Computed values

At the PBEsol on HSE06 geometries level, Lu on Hf's site next to Ti on Hf's site in monoclinic HfO2 [P21/c] (charge 0, spin 1/2, about C1 symmetry, nucleus: O with 1 Ti at 2.08 Å and 2 Hf at 2.23 to 2.27 Å, with the most spin) shows a ¹⁷O hyperfine coupling (Axx + Ayy + Azz)/3 of -21.0 MHz, an anisotropic part b of the ¹⁷O hyperfine interaction (A∥ = a_iso + 2b) of -74.0 MHz, a CQ(¹⁷O) of -7.15 MHz and a N↑ − N↓ in the atom's Voronoi cell of 0.508 electrons. At the B3LYP-D4/C-PCM level, the second activated complex formed as water breaks the Si–O bond of SiH2(GeH3)-OH (a cluster mimicking SiGe) with the help of H3PO4 in an aqueous medium (3 further explicit waters, etchant at 1 mol/L, associative path; at this point: Si-O breaks and H transfer) shows a Si–O(leaving group) distance of 2.406 Å and a magnitude of the imaginary wavenumber of 297 cm⁻¹. At the optB86b-vdW on r2SCAN geometries level, Y_Rh in cubic RhAl (rhodium aluminide) [Pm-3m, No. 221] (chemical potentials bounded by the elemental phases or spontaneous vacancy formation, competing compounds not considered) (remark: not checked against measurements; may not be converged with the cell's size) shows a heat of solution of bulk yttrium at the Rh-rich limit of 3.61 eV and a heat of solution of bulk yttrium at the Al-rich limit of 1.88 eV. At the r2SCAN with semicore states level, the 24 In atoms in a-InGaO (In:Ga = 1:2) (sample 8, generated by quenching, no defect introduced) (remark: such values missed their lab check, which had only other elements; a learned potential made the glass) shows a ¹¹⁵In C_Q magnitude averaged over all sites of 228 MHz, a mean absolute value of C_Q (e²qQ/h) for ¹¹⁵In in the 14 InO5 polyhedra of 203 MHz and a mean absolute value of C_Q (e²qQ/h) for ¹¹⁵In in the 9 InO6 polyhedra of 259 MHz. At the HSE06 on r2SCAN geometries level, an O atom (bonded to 3 Ga; 2.90 Å from the defect) at interstitial H (charge -1; as a hydroxyl; nearest metals Zn at 2.3 Å, Ga at 2.3 Å, Ga at 2.4 Å, Ga at 2.7 Å and Ga at 3.0 Å) in a-GaZnO (Ga:Zn = 5:1) (remark: such values missed their lab check; a learned potential made the glass; metals trap two of the electrons; includes a lasting rearrangement of the glass) shows a nuclear quadrupole coupling constant C_Q of ¹⁷O of 6.18 MHz. At the RPBE ΔSCF on r2SCAN+rVV10 geometries level, a surface Si atom (bonded to 4 Ni and Si, and to O of the adsorbate; 0.1 Å above the adsorbate-free surface's top heavy atom; one of 3 alike) beside intact adsorbed Ti(OMe)4 on clean NiSi(010) surface (indexed in Pnma with b as the shortest axis) (0.89 nm⁻² coverage) (remark: its lab check passed, but had no case like this; the thin slab distorts; the surface is metastable, as it has a lower form; partly dissociated, with a bond stretched by over 18%) shows a Si 2p3/2 binding energy (referenced to the Fermi level, calibrated to one measured line) of 100.07 eV and a Si 2p3/2 chemical shift referenced to the substrate's own Si 2p3/2 line of 0.40 eV. At the RPBE//rev-vdW-DF2 level, the reaction CH3OH* → CH3O* + H* on Mo(110) precovered with 1.8 CH2CHCHCH2 per nm² (1.12 nm² cell) (remark: not checked against measurements; the layer has a lower arrangement that the search missed) shows a reaction energy with each species adsorbed separately of -1.43 eV. At the r2SCAN+rVV10 level, the reaction Hf(C2H5)3* + F* + Zn(C2H5)2(g) → Hf(C2H5)4* + ZnF(C2H5)(g) at a top Hf atom (originally bonded to 6 F) on (-111)-oriented HfF4 surface (cell area 1.78 nm²) (remark: not checked against measurements) shows a reaction energy of the ligand's uptake of 1.71 eV. According to r²SCAN, H_i in a-In-Hf-Zn-O (In:Hf:Zn = 3:1:2) (charge -1, H coordinated by In at 1.76 Å and Hf at 2.35 Å, nearest-neighbour O of H at 2.66 Å) (remark: a learned potential made the glass; this method's wavenumbers just missed their lab check) has a wavenumber of the stiffest harmonic H mode of 1646 cm⁻¹ and a Bader net charge on hydrogen of -0.42 e. At the r2SCAN+rVV10 level, the etch step (*GeF)(*Si)2SiF + F2(g) → (*GeF)(*Si)SiF2 + *SiF (F2 breaking the Si-Si back bond) on F-covered Si0.5Ge0.5(100) surface (2×1, 1 F on each dimer atom) (initial d(Si–F) = 1.59 Å, d(Si–Si) = 2.35 and 2.35 Å, d(Si–Ge) = 2.47 Å at the reacting Si, 2.35 Å bond cleaved, 1.22 nm² supercell) (remark: one random arrangement of the alloy) shows a ΔE_ZPE for forming the product from the separated reactants of 0.08 eV. At the LAK on r2SCAN geometries level, an O atom (bonded to 3 In and 1 Ga; to 2 In and 1 Ga without the defect; 2.65 Å from the defect) at interstitial H (charge -1; as a hydroxyl; nearest metals Ga at 2.4 Å, In at 2.6 Å, In at 2.7 Å, In at 2.7 Å and In at 3.2 Å) in a-InGaZnO (In:Ga:Zn = 10:1:1) (remark: such values missed their lab check; a learned potential made the glass; metals trap two of the electrons, and in HSE06 such forms are almost never as stable as charge +1; includes a lasting rearrangement of the glass) shows a nuclear quadrupole coupling constant C_Q of ¹⁷O of 2.77 MHz. According to rev-vdW-DF2, the reaction cyclo[CH2CH2CH2CH2CH2CH2]* → cyclo[CH2CH2CH2CH2CH2CH]* + H* on Si/Ti-terminated Ti5Si3(0001) (remark: not checked against measurements; the program warned about an electronic state) has a reaction energy with each species adsorbed separately of -1.74 eV.